* hydroxylated monoclinic HfO2(-111) surface (2.3 terminal OH/nm², 2.3 bridging OH/nm²), surface O atom (bonded to 2 Hf, and to Hf of the adsorbate; 0.7 Å below the adsorbate-free surface's top heavy atom; one of 2 alike) beside the adsorbed product of the step O-H* + O-HfI3* → (O)2HfI2* + HI (earlier: HfI4 binds at O-H and loses I as HI), coverage 0.76 per nm²: r²SCAN ΔSCF on r²SCAN+rVV10 geometries (remark: its lab check passed, but had no case like this; the product may have lower forms) O 1s core-electron binding energy (CEBE) from the adsorbate-free substrate's vacuum level on a scale anchored to one measured line 535.20 eV, O 1s chemical shift referenced to the substrate's own O 1s line 0.00 eV, O 1s CLS in the initial-state approximation, relative to the substrate peak -0.06 eV, final-state contribution to the O 1s core-level shift relative to the substrate peak 0.06 eV
* amorphous SiO2 with 4.1 OH groups/nm², surface O atom (bonded to 2 Si, and to Al of the adsorbate; 1.0 Å below the adsorbate-free surface's top heavy atom) beside intact adsorbed AlMe2(OiPr), coverage 0.69 per nm²: r²SCAN ΔSCF on r²SCAN+rVV10 geometries (remark: its lab check passed, but had no case like this; one small patch, and a learned potential made the glass; the surface is metastable, as it has a lower form; at best metastable, as a reacted form is lower) O 1s core-electron binding energy (CEBE) from the adsorbate-free substrate's vacuum level on a scale anchored to one measured line 537.70 eV, O 1s chemical shift referenced to the substrate's own O 1s line -0.50 eV, O 1s CLS in the initial-state approximation, relative to the substrate peak -0.25 eV, final-state contribution to the O 1s core-level shift relative to the substrate peak -0.25 eV
* amorphous Al2O3 with 7.2 OH groups/nm², surface O atom (bonded to 3 Al; accepting an H bond from O; 2.9 Å below the adsorbate-free surface's top heavy atom) beside intact adsorbed SiH2, coverage 0.90 per nm²: PBEsol ΔSCF on r²SCAN+rVV10 geometries (remark: its lab check passed, but had no case like this; one small patch, and a learned potential made the glass; the surface is metastable, as it has a lower form; at best metastable, as a reacted form is lower; a bond of the surface opens) O 1s core-electron binding energy (CEBE) from the adsorbate-free substrate's vacuum level on a scale anchored to one measured line 536.05 eV, O 1s chemical shift referenced to the substrate's own O 1s line 0.01 eV
* MIM structure with a monoclinic HfO2(010) dielectric and TiN(001) electrodes, O atom (bonded to 1 Ti at 2.25 Å and 4 Hf at 2.27 to 2.50 Å; 2.2 Å into the monoclinic HfO2(010) from the electrode's outer plane) in a stack: PBEsol ΔSCF on r²SCAN geometries (remark: atoms' shifts narrowly missed their lab check; one small model of the interface; the stack has a lower, rebuilt form; the oxide's binding energies are probably too high) Fermi-level-referenced O 1s binding energy (calibrated with one measured line) 531.46 eV
* InGaZnO4 (amorphous, bare surface), surface O atom (bonded to Ga, Zn and In, and to Hf of the adsorbate; 1.7 Å below the adsorbate-free surface's top heavy atom) beside intact adsorbed HfCl4, coverage 0.86 per nm²: PBEsol ΔSCF on r²SCAN+rVV10 geometries (remark: its lab check passed, but had no case like this; one small patch, and a learned potential made the glass) O 1s core-electron binding energy (CEBE) from the adsorbate-free substrate's vacuum level on a scale anchored to one measured line 536.52 eV, O 1s chemical shift referenced to the substrate's own O 1s line 0.43 eV
* Ru(0001) fully covered with fcc-site H, O atom (bonded to 3 Ru of the surface) of adsorbed atomic O, coverage 0.99 per nm²: RPBE ΔSCF on r²SCAN+rVV10 geometries (remark: at best metastable, as a reacted form is lower; a bond of the surface opens) O 1s XPS peak position on a Fermi-referenced binding-energy scale calibrated with one measured line 530.09 eV
* hydroxylated (111)-oriented MgO slab with 13.1 bridged OH groups per nm², surface O atom (bonded to 2 H and 3 Mg; donating an H bond to Cl, donating an H bond to O; 0.2 Å above the adsorbate-free surface's top heavy atom) beside intact adsorbed TiCl4, coverage 1.09 per nm²: PBEsol ΔSCF on r²SCAN+rVV10 geometries (remark: its lab check passed, but had no case like this; a bond of the surface opens) O 1s core-electron binding energy (CEBE) from the adsorbate-free substrate's vacuum level on a scale anchored to one measured line 536.16 eV, O 1s chemical shift referenced to the substrate's own O 1s line 3.79 eV